Se on S's site beside a vacancy of S across the layer in free-standing monolayer 2H-MoS2 by HSE06 -> most stable charge with Fermi level in mid gap 0.00 e, highest stable charge 0.00 e, lowest stable charge -1 e